{"formula": "clean InP(001) with the (2×4) mixed-dimer reconstruction", "case": "neutral C atom on P's site, cell cross-section 2.77 nm² parallel to the surface", "xc": "r2SCAN+rVV10", "remark": "a carrier lies partly on the slab's underside", "Bader charge of the C atom (in the third atomic layer) [e]": -1.36, "Bader charge of the C atom (in the fifth atomic layer) [e]": -1.38, "Bader charge of the C atom (in the seventh atomic layer) [e]": -1.37}
{"formula": "anatase titania", "sg": "I4₁/amd", "case": "point defect C_{Ti}", "xc": "r2SCAN", "remark": "this charge state isn't settled", "Bader charge on C for defect charge state q = +4 [e]": 2.37, "Bader charge on C for defect charge state q = +3 [e]": 2.37, "Bader charge on C for defect charge state q = 0 [e]": 2.37}
{"formula": "ordered In₀.₁₂₅Al₀.₈₇₅N", "sg": "Cm", "case": "point defect C_{N}, ordered alloy, Wyckoff position 2a, coordinated by 4 Al at an average distance of 1.92 Å", "xc": "r2SCAN", "remark": "this charge state isn't settled", "Bader charge on C for defect charge state q = +4 [e]": -0.36, "Bader charge on C for defect charge state q = +1 [e]": -2.08, "Bader charge on C for defect charge state q = 0 [e]": -2.52, "Bader charge on C for defect charge state q = -1 [e]": -3.08}
{"formula": "extra C atom at an interstitial site in an amorphous HfO₂ stack between TiN(001) electrodes, O-enriched by 5.2 per nm²", "case": "site: outer electrode plane at interface 1, sheet concentration: 8.6×10¹³/cm²", "xc": "PBEsol", "remark": "one site in one model; includes another atom's leaving its site", "atoms-in-molecules (AIM) net charge on the carbon atom [e]": -0.43}
{"formula": "clean GaN(000-1)-2×2 with Ga adatoms", "case": "neutral C atom on N's site, 1.05 nm² cell", "xc": "r2SCAN+rVV10", "remark": "the polar slab has an unscreened field", "Bader charge of the C atom (in the top atomic layer (a site that bears an adatom)) [e]": -1.52, "Bader charge of the C atom (in the top atomic layer (a threefold site)) [e]": -1.32, "Bader charge of the C atom (in the third atomic layer) [e]": -1.43, "Bader charge of the C atom (in the fifth atomic layer) [e]": -1.49}
{"formula": "arsenic selenide", "sg": "C2/m", "case": "point defect C_{As}, 4i lattice site, nearest-neighbour shell of 3 Se atoms, mean separation 2.47 Å", "xc": "r2SCAN+rVV10", "Bader charge on C for defect charge state q = +1 [e]": -0.64, "Bader charge on C for defect charge state q = -1 [e]": -0.66}
{"formula": "ordered Hf₀.₅Zr₀.₅O₂", "sg": "P1̄", "case": "point defect C_{Zr}, ordered alloy", "xc": "r2SCAN", "remark": "this charge state isn't settled", "Bader charge on C for defect charge state q = +4 [e]": 2.36, "Bader charge on C for defect charge state q = +3 [e]": 2.36, "Bader charge on C for defect charge state q = 0 [e]": 2.35, "Bader charge on C for defect charge state q = -1 [e]": 1.67, "Bader charge on C for defect charge state q = -2 [e]": 1.20}
{"formula": "α-silicon nitride", "case": "point defect Cᵢ", "xc": "r2SCAN", "Bader charge on C for defect charge state q = +4 [e]": 1.31, "Bader charge on C for defect charge state q = +2 [e]": 0.45, "Bader charge on C for defect charge state q = +1 [e]": -0.28, "Bader charge on C for defect charge state q = 0 [e]": -0.63, "Bader charge on C for defect charge state q = -2 [e]": -2.03}
{"formula": "AlAs(110) surface without adsorbates", "case": "neutral C atom on As's site, cell cross-section 1.36 nm² parallel to the surface", "xc": "r2SCAN+rVV10", "Bader charge of the C atom (in the top atomic layer) [e]": -2.30, "Bader charge of the C atom (in the second atomic layer) [e]": -2.94, "Bader charge of the C atom (in the third atomic layer) [e]": -2.92, "Bader charge of the C atom (in the fourth atomic layer) [e]": -2.92, "Bader charge of the C atom (in the sixth atomic layer) [e]": -2.92}